Computed values

[HSE06 ΔSCF on r2SCAN+rVV10 geometries] hydroxylated wurtzite ZnO(0001) (5.6 bridging OH/nm²), Cl atom (bonded to Si; accepting an H bond from O) of intact adsorbed SiHCl3, coverage 0.92 × 10¹⁴ cm⁻² (remark: its lab check passed, but had no case like this; the slab has an unscreened polarization field; the slab's own field lowers the top's lines by roughly 0.2 eV against the substrate's; at best metastable, as a reacted form is lower; a bond of the surface opens): core-level Cl 2p3/2 binding energy (from the vacuum level of the adsorbate-free surface, calibrated to one measured line) = 202.16 eV
[PBEsol ΔSCF on r2SCAN+rVV10 geometries] α-cristobalite SiO2 (101) with silanol number α_OH = 4.9 nm⁻² (single silanols), Cl atom (in C3H9ClSbSeSi; bonded to Sb) of the adsorbed product of the step O-SbCl2* + Se(SiMe3)2 → O-SbCl(Se(SiMe3))* + SiMe3Cl (earlier: SbCl3 binds at O-H and loses Cl as HCl), coverage 0.61 × 10¹⁴ cm⁻² (remark: its lab check passed, but had no case like this; the product may have lower forms; less sure, as electrons probably drifted into a level that the hole pulls down): core-level Cl 2p3/2 binding energy (from the vacuum level of the adsorbate-free surface, calibrated to one measured line) = 204.48 eV
[r2SCAN ΔSCF on r2SCAN+rVV10 geometries] bare Rh(111), Cl atom (bonded to 3 Rh of the surface) of the adsorbed product of the step MoOCl4 → MoOCl3* + Cl*, coverage 1.01 per nm² (remark: its lab check passed, but had no case like this; the product may have lower forms): core-level Cl 2p3/2 binding energy (from the Fermi level, calibrated to one measured line) = 198.50 eV
[HSE06 ΔSCF on r2SCAN+rVV10 geometries] bare β-Ga2O3(010), Cl atom (bonded to Si, and to Ga of the surface) of intact adsorbed SiMe3Cl, coverage 0.73 per nm² (remark: its lab check passed, but had no case like this; the surface is metastable, as it has a lower form; at best metastable, as a reacted form is lower): core-level Cl 2p3/2 binding energy (from the vacuum level of the adsorbate-free surface, calibrated to one measured line) = 206.32 eV
[RPBE ΔSCF on r2SCAN+rVV10 geometries] bare Ti(0001), Cl atom (in Cl4Mo; bonded to Mo, and to 3 Ti of the surface; one of 3 alike) of the adsorbed product of the step MoCl5 → MoCl4* + Cl*, coverage 0.84 per nm² (remark: its lab check passed, but had no case like this; the product may have lower forms): core-level Cl 2p3/2 binding energy (from the Fermi level, calibrated to one measured line) = 200.01 eV
[PBEsol ΔSCF on r2SCAN+rVV10 geometries] bare silicon (111) in the adatom and rest-atom (2×2) reconstruction, Cl atom (bonded to Hf, and to Si of the surface) of intact adsorbed HfCl4, coverage 0.65 × 10¹⁴ cm⁻² (remark: its lab check passed, but had no case like this; the real surface's full reconstruction is left out; partly dissociated, with a bond stretched by over 18%; at best metastable, as a reacted form is lower): core-level Cl 2p3/2 binding energy (from the vacuum level of the adsorbate-free surface, calibrated to one measured line) = 204.11 eV
[r2SCAN ΔSCF on r2SCAN+rVV10 geometries] bare monoclinic HfO2(-111), Cl atom (in Cl3Si; bonded to Si, and to Hf of the surface) of the adsorbed product of the step SiCl4 → SiCl3* + Cl*, coverage 0.76 per nm² (remark: its lab check passed, but had no case like this; the product may have lower forms): core-level Cl 2p3/2 binding energy (from the vacuum level of the adsorbate-free surface, calibrated to one measured line) = 205.63 eV
[PBEsol ΔSCF on r2SCAN+rVV10 geometries] W(110) surface with a 1/2 ML (2×1) oxygen overlayer in threefold sites, Cl atom (bonded to 3 W of the surface) of the adsorbed product of the step TiCl4 → TiCl3* + Cl*, coverage 0.88 × 10¹⁴ cm⁻² (remark: its lab check passed, but had no case like this; the product may have lower forms): core-level Cl 2p3/2 binding energy (from the Fermi level, calibrated to one measured line) = 199.15 eV